Calculations on C12H8F2N2 in P21/c, no. 14 with r2SCAN+rVV10 yield an electron density-of-states effective mass of 11 m_0, a CB effective density of states at 300 K of 9.7e+20 per cm³, a CB1–CB2 separation of 0.00 eV, an effective hole mass of 3.7 m_0, a hole density-of-states effective mass of 6.9 m_0 and an effective DOS Nv (T = 300 K) of 4.5e+20 per cm³.

With r2SCAN+U, we obtain for CaMn2O6 in C2/m, no. 12 an electron density-of-states effective mass of 8.6 m_0, a CB effective density of states at 300 K of 6.3e+20 per cm³, an energy of the next same-spin conduction band above the lowest conduction band of 0.01 eV, an effective hole mass of 10 m_0, a hole density-of-states effective mass of 10 m_0 and an effective DOS Nv (T = 300 K) of 8.1e+20 per cm³.

With r2SCAN, we obtain for FrNa2F3 in I4/mmm, no. 139 an electron density-of-states effective mass of 0.43 m_0, a CB effective density of states at 300 K of 7e+18 per cm³, a CB1–CB2 separation of 1.86 eV, an effective hole mass of 2.0 m_0, a hole density-of-states effective mass of 10 m_0 and an effective DOS Nv (T = 300 K) of 7.9e+20 per cm³.

With r2SCAN, we obtain for TlSrO2Cl in P21/m, no. 11 an electron density-of-states effective mass of 0.68 m_0, a CB effective density of states at 300 K of 1.4e+19 per cm³, a CB1–CB2 separation of 1.42 eV, an effective hole mass of 4.7 m_0, a hole density-of-states effective mass of 13 m_0 and an effective DOS Nv (T = 300 K) of 1.1e+21 per cm³.

With r2SCAN+U+rVV10, we obtain for TlCrGe2Cl8 in P-3, no. 147 an electron density-of-states effective mass of 5.0 m_0, a CB effective density of states at 300 K of 2.8e+20 per cm³, an energy of the next same-spin conduction band above the lowest conduction band of 0.06 eV, a separation between Ec↑ and Ec↓ of 0.87 eV, an effective hole mass of 4.0 m_0 and a hole density-of-states effective mass of 3.8 m_0.

With r2SCAN+rVV10, we obtain for TbHICl in R3m an electron density-of-states effective mass of 5.2 m_0, a CB effective density of states at 300 K of 3e+20 per cm³, a CB1–CB2 separation of 0.26 eV, an effective hole mass of 1.7 m_0, a hole density-of-states effective mass of 3.9 m_0 and an effective DOS Nv (T = 300 K) of 1.9e+20 per cm³.

With r2SCAN+U, we obtain for Y2NiPtO6 in P21/c, no. 14 an electron density-of-states effective mass of 3.9 m_0, a CB effective density of states at 300 K of 1.9e+20 per cm³, an energy of the next same-spin conduction band above the lowest conduction band of 0.00 eV, a separation between Ec↑ and Ec↓ of 0.10 eV, an effective hole mass of 2.0 m_0 and a hole density-of-states effective mass of 1.4 m_0.

With r2SCAN+rVV10, we obtain for NbSeO5 in P1, no. 1 an electron density-of-states effective mass of 3.4 m_0, a CB effective density of states at 300 K of 1.6e+20 per cm³, a CB1–CB2 separation of 0.27 eV, an effective hole mass of 3.5 m_0, a hole density-of-states effective mass of 6.3 m_0 and an effective DOS Nv (T = 300 K) of 4e+20 per cm³.